Calculated properties

crystal  system  method  remark  transition-state energy for polarization switching, relative to the initial polar state [meV per formula unit]
polar orthorhombic (Pca21) ZrO2 with Mg on 6.25% of the cation sites and Nb on 12.5% of the cation sites  stress-free, one quasi-random Zr26Nb4Mg2O64 cell, uniform polarization reversal with the polar and spacer layers swapping roles  HSE06 on r²SCAN+rVV10 geometries  not checked against measurements; the band's highest image may be no saddle; may be too low, as this method's own top may lie elsewhere; another path to the same state is lower  22.3
wurtzite-structure GaN containing 8.33 at.% magnesium and 8.33 at.% tin relative to total cations  zero stress, single Ga40Mg4Sn4N48 SQS, lowest-energy unconstrained switching path found, 48 f.u. reversed  r²SCAN+rVV10  not checked against measurements  111.0